DFT results

ordered Si0.5Ge0.5 in Cm, neutral silicon vacancy defect (Vac_{Si}) (site 5 of 5), 30-atom cell, Si-rich; MACE-MPA-0 (machine-learned potential); E_f 2.26 eV
Fe2PdPt in Pmmm; DFT-PBE; lattice constant a 2.722 Å; unit cell dimension b 3.763 Å; unit-cell parameter c 5.447 Å; crystal density 12.30 g/cc; mean nearest-neighbor separation 2.689 Å; minimum interatomic distance 2.685 Å
Fe2Ni in P-3m1, (10-11) surface, 5.9 Å film; DFT-PBE; density of states within about 0.2 eV of the Fermi energy 1.073 states/eV per atom; degree of spin polarisation around E_F -70.04 %; largest local spin magnetic moment μ_spin 2.841 Bohr magnetons
Ga2NP in P3m1, neutral nitrogen vacancy defect (Vac_{N}), 36-atom cell, from the pure elements; DFT-PBEsol; E_f 1.69 eV
Co8GeSi2V in Pm; DFT-PBEsol; net magnetic moment μ 0.19 μ_B/atom
1T-Li2MnO2(0001) slab, 15.7 Å film; DFT-PBEsol; mean nearest-neighbor separation 1.996 Å; z_max − z_min of the slab's atomic positions 14.31 Å; minimum interatomic distance 1.934 Å
ordered InTe0.5Se0.5 in R3m, ultrathin sheet, 2 layers; MACE-MPA-0+D3(BJ) (machine-learned potential); cleavage energy E_cl 0.23 J/m2
LiSbTe2 in P-42_1m; rev-vdW-DF2; theoretical electronic band gap 0.00 eV